Simulation summary

With DFT (r2SCAN), we obtain for GaPtPdBa (R3m) a Ba 5p PDOS per atom integrated over occupied states of 6.0, an occupied Ba 5p band center relative to the Fermi level of -13.69 eV, a Pd 4d PDOS per atom integrated over occupied states of 9.4, an occupied Pd 4d band center relative to the Fermi level of -2.98 eV, a Pt 5d PDOS per atom integrated over occupied states of 9.2 and an occupied Pt 5d band center relative to the Fermi level of -3.14 eV. Calculations on U2PaTl2Se6 (C2/m) with r²SCAN+rVV10 yield a Tl 6s PDOS per atom integrated over occupied states of 1.9, a thallium 6s band centre (filled states only, valence band top at zero) of -5.46 eV, a Tl 6p PDOS per atom integrated over occupied states of 0.9, a Pa 6d PDOS per atom integrated over occupied states of 2.4, a Pa 5f PDOS per atom integrated over occupied states of 1.8 and a protactinium 5f band centre (filled states only, valence band top at zero) of -0.92 eV. Calculations on Ir4RuCo (Cmc21) with DFT (r2SCAN) yield a Co 3d PDOS per atom integrated over occupied states of 7.7, an occupied Co 3d band center relative to the Fermi level of -2.54 eV, a Ru 4d PDOS per atom integrated over occupied states of 7.2, an occupied Ru 4d band center relative to the Fermi level of -3.22 eV, an Ir 5d PDOS per atom integrated over occupied states of 7.8 and an occupied Ir 5d band center relative to the Fermi level of -3.89 eV. Calculations on Ir4Mg3Si (I4/mmm) with DFT (r2SCAN) yield an Ir 5d PDOS per atom integrated over occupied states of 8.4, an occupied Ir 5d band center relative to the Fermi level of -2.52 eV, a Si 3p PDOS per atom integrated over occupied states of 2.9 and an occupied Si 3p band center relative to the Fermi level of -4.81 eV. With DFT (r2SCAN), we obtain for Y6RuO12 (R-3) an Y 4d PDOS per atom integrated over occupied states of 1.2, an yttrium 4d band centre (filled states only, valence band top at zero) of -2.51 eV, a Ru 4d PDOS per atom integrated over occupied states of 5.4, a ruthenium 4d band centre (filled states only, valence band top at zero) of -4.59 eV, an O 2p PDOS per atom integrated over occupied states of 4.9 and an oxygen 2p band centre (filled states only, valence band top at zero) of -2.07 eV. Calculations on LiVO8I2 (P21/c) with DFT (r2SCAN) yield a V 3d PDOS per atom integrated over occupied states of 2.9, a vanadium 3d band centre (filled states only, valence band top at zero) of -2.94 eV, an I 5p PDOS per atom integrated over occupied states of 2.2, an iodine 5p band centre (filled states only, valence band top at zero) of -5.08 eV, an O 2p PDOS per atom integrated over occupied states of 4.9 and an oxygen 2p band centre (filled states only, valence band top at zero) of -2.27 eV. With DFT (r2SCAN), we obtain for BaPd6Ag6 (Immm) a Ba 5p PDOS per atom integrated over occupied states of 6.0, an occupied Ba 5p band center relative to the Fermi level of -13.21 eV, a Pd 4d PDOS per atom integrated over occupied states of 9.5, an occupied Pd 4d band center relative to the Fermi level of -2.28 eV, an Ag 4d PDOS per atom integrated over occupied states of 9.9 and an occupied Ag 4d band center relative to the Fermi level of -4.45 eV. Calculations on Ru6Ta5Mg (Immm) with DFT (r2SCAN) yield a Ta 5d PDOS per atom integrated over occupied states of 3.8, an occupied Ta 5d band center relative to the Fermi level of -3.85 eV, a Ru 4d PDOS per atom integrated over occupied states of 7.4 and an occupied Ru 4d band center relative to the Fermi level of -3.66 eV. Calculations on AgLaSi (P63mc) with DFT (r2SCAN) yield a La 5d PDOS per atom integrated over occupied states of 2.0, an occupied La 5d band center relative to the Fermi level of -2.57 eV, a La 4f PDOS per atom integrated over occupied states of 0.2, an occupied La 4f band center relative to the Fermi level of -1.79 eV, an Ag 4d PDOS per atom integrated over occupied states of 9.7 and an occupied Ag 4d band center relative to the Fermi level of -5.56 eV. With r²SCAN+rVV10, we obtain for La3CSb (Pm-3m) a La 5d PDOS per atom integrated over occupied states of 2.1, a La 4f PDOS per atom integrated over occupied states of 0.2, an occupied La 4f band center relative to the Fermi level of -1.56 eV, a C 2p PDOS per atom integrated over occupied states of 3.0, an occupied C 2p band center relative to the Fermi level of -2.03 eV and a Sb 5s PDOS per atom integrated over occupied states of 1.5. With DFT (r2SCAN), we obtain for SnY2LaN (P4/mmm) a La 5d PDOS per atom integrated over occupied states of 2.1, an occupied La 5d band center relative to the Fermi level of -2.49 eV, a La 4f PDOS per atom integrated over occupied states of 0.2, an occupied La 4f band center relative to the Fermi level of -2.30 eV, an Y 4d PDOS per atom integrated over occupied states of 1.8 and an occupied Y 4d band center relative to the Fermi level of -2.32 eV. Calculations on Ir4NiY2P3 (P-4m2) with DFT (r2SCAN) yield a P 3p PDOS per atom integrated over occupied states of 3.5 and an occupied P 3p band center relative to the Fermi level of -5.71 eV. With DFT (r2SCAN), we obtain for Ga4Zn3Ca2Ge (P-4m2) a Zn 3d PDOS per atom integrated over occupied states of 9.9, an occupied Zn 3d band center relative to the Fermi level of -7.76 eV, a Ga 4s PDOS per atom integrated over occupied states of 1.4, an occupied Ga 4s band center relative to the Fermi level of -6.53 eV, a Ga 4p PDOS per atom integrated over occupied states of 2.9 and an occupied Ga 4p band center relative to the Fermi level of -3.11 eV. Calculations on CuInHfSe2S (Cmcm) with DFT (r2SCAN) yield a Cu 3d PDOS per atom integrated over occupied states of 9.7, a copper 3d band centre (filled states only, valence band top at zero) of -2.59 eV, an In 5s PDOS per atom integrated over occupied states of 1.8, an indium 5s band centre (filled states only, valence band top at zero) of -3.40 eV, an In 5p PDOS per atom integrated over occupied states of 0.9 and a Hf 5d PDOS per atom integrated over occupied states of 2.8. Calculations on Sr3Ni2 (Cmmm) with DFT (r2SCAN) yield a Ni 3d PDOS per atom integrated over occupied states of 9.1 and an occupied Ni 3d band center relative to the Fermi level of -1.52 eV. Calculations on CrNi14Cu (P4/mmm) with DFT (r2SCAN) yield a Cr 3d PDOS per atom integrated over occupied states of 5.1, an occupied Cr 3d band center relative to the Fermi level of -2.69 eV, a Ni 3d PDOS per atom integrated over occupied states of 8.8, an occupied Ni 3d band center relative to the Fermi level of -2.25 eV, a Cu 3d PDOS per atom integrated over occupied states of 9.7 and an occupied Cu 3d band center relative to the Fermi level of -2.93 eV.